Calculated properties

r2SCAN+rVV10 predicts that the reaction Hf(MeCp)2Me(OMe) → Hf(MeCp)2(OMe)* + Me* (Hf(MeCp)2Me(OMe) = methoxo(methyl)bis(methylcyclopentadienyl)hafnium) at a full inhibitor layer of bis(dimethylamino)dimethylsilane (bound by SiMe2(NMe2)2 → SiC6H17N2* + ½ H2; 1.9 per nm²) on clean Ru(0001) (1.57 nm² cell) (remark: an unconfirmed saddle; the inhibitors move aside, over an unknown barrier) has a partial charge of the reacting Ru atom at the transition state from Bader analysis of 0.08 e, a partial charge of the reacting Hf atom at the transition state from Bader analysis of 2.11 e and a partial charge of the reacting C atom at the transition state from Bader analysis of -0.30 e.
PBEsol gives Ag segregated to the Σ3 (112)[1-10] coherent twin STGB in body-centred cubic Mo (1.37 solute atoms per nm²) (remark: the same calculation in r2SCAN missed its lab check) a minimum segregation energy over all sites, relative to the most stable bulk Mo site (negative if bound) of -0.37 eV.
rev-vdW-DF2 gives the reaction RhCp(CO)2(g) + SiHCl3(g) + 3/2 H2(g) → RhSi(s) + CpH(g) + 2 CO(g) + 3 HCl(g) (remark: this method missed its lab check, putting depositions too far uphill) a reaction energy (electronic) of 1.97 eV, a reaction free energy at 200 °C with each gas at 1 bar of 0.22 eV, a reaction free energy at 300 °C with each gas at 1 bar of -0.13 eV and a reaction free energy at 400 °C with each gas at 1 bar of -0.48 eV.
ωB97M-V//r2SCAN+rVV10 gives MeSO3H adsorbed on amorphous Al2O3 with 7.2 OH per nm² (coverage 0.90 per nm², intact) (remark: not checked against measurements; one small patch, and a learned potential made the glass; the surface is metastable, as it has a lower form; at best metastable, as a reacted form is lower in r2SCAN+rVV10) an adsorption energy E_ads (negative = exothermic) of -1.41 eV.
HSE06 on r2SCAN+rVV10 geometries gives ZrO2 in the tetragonal P42/nmc structure with Pb replacing 9.38% of the cations, charge-balanced by vacancies on 4.69% of the O sites (stress-free, one quasi-random Zr29Pb3O61 cell) (remark: not checked against measurements; the tetragonal cell is distorted, and is tetragonal only on average) a theoretical VBM–CBM gap (counting any defect levels) of 4.21 eV.
RPBE ΔSCF on r2SCAN+rVV10 geometries predicts that a surface Al atom (bonded to 6 Ni and 4 Al, and to Br of the adsorbate; 0.1 Å below the adsorbate-free surface's top heavy atom; one of 2 alike) beside reacted Br2 (split into 2 × Br (on Al and Ni)) on pristine NiAl (110) facet (coverage 1.08 per nm²) (remark: its lab check passed, but had no case like this; other products may be lower) has a binding energy offset of the aluminum 2p3/2 photoemission peak from the substrate's own peak of 0.35 eV.
r2SCAN predicts that Lu-substituted wurtzite AlN (33.3% cation-site substitution) ((0001) film at +1% biaxial strain, one quasi-random Al32Lu16N48 cell, uniform polarization reversal through the layered hexagonal structure) (remark: the same calculation in r2SCAN+rVV10 missed its lab check; real films switch at far lower fields) has a forward-switching intrinsic Ec, from the steepest gradient of the energy–polarization path of 24.2 MV/cm and an intrinsic coercive field for backward switching, from the steepest slope of the energy path of 24.2 MV/cm.
r2SCAN+rVV10 gives the etch step COF2(g) → COF (on 1 Ga and 1 N) + F (on 1 Ga) (COF2 breaking its C-F bond) on clean (10-10) facet of GaN (0.99 nm² cell) (remark: the saddle covers only a later part of the step) a Δμ⊥ per cell (initial surface → TS, outward positive) of -0.37 e Å.
r2SCAN+rVV10 gives the etch step *TiF2 + HF(g) → *TiF2-F + H (on 1 F) (HF splitting its H-F bond) on fluorinated anatase TiO2(101), with 5.2 terminal F and 5.2 bridging F per nm² (1.16 nm² cell) (remark: other bonds change too; the product isn't quite the equation's) a zero-point term in the energy of reaction, referenced to the separated reactants of 0.06 eV.
vdW-DF2 predicts that AlMe3 adsorbed on Pt(111), with a quarter layer of O in fcc hollows (2×2) (coverage 0.94 per nm², intact) (remark: not checked against measurements; at best metastable, as a reacted form is lower in r2SCAN+rVV10) has an adsorption energy relative to ½ Al2Me6 of -0.36 eV.
ωB97X-D3(BJ) gives gaseous TiBr2 (name: titanium dibromide) a Hirshfeld charge of the titanium atom of 0.46 e, a q_Hirshfeld per Br atom of -0.23 e, an unpaired spin population on titanium from Hirshfeld analysis of 1.97 and a spin population (Hirshfeld) of each bromine atom of 0.02.
PBEsol predicts that the band of the Hf-O stretch of O bonded to C and Hf (mixed with the torsion of NH2 bonded to Si; one mode per cell) at the reacting site after the step N-H* + Hf(MeCp)2Me(OMe) → N-Hf(MeCp)2(OMe)* + CH4 on β-Si3N4(0001) with 6.0 NH2 and 6.0 NH per nm² (1.5 nm² cell) (remark: not checked against measurements; the product may have lower forms; less sure, as it couples to atoms that were held) has an integrated IR absorption intensity per cell, polarised along the surface normal of 0.4 km/mol.